Ba2CuO2Br (R-3m); GW (G₀W₀@r2SCAN); theoretical min. direct gap 4.26 eV; theoretical E_g^SOC 4.25 eV; theoretical spin-orbit-corrected direct band-gap energy 4.25 eV
RhZnF₆ (R-3); GW (G₀W₀@HSE06); theoretical min. direct gap 3.85 eV; absolute energy difference between the majority- and minority-spin VBMs 0.28 eV; magnitude of the conduction-band-edge exchange splitting 2.06 eV
Lu₇CsS₁₁ (Cmce), structure relaxed with r2SCAN+rVV10; G₀W₀@HSE06; theoretical min. direct gap 3.74 eV
Au₃Cs₈Cl₄ (C2/m); r2SCAN+rVV10; theoretical min. direct gap 0.34 eV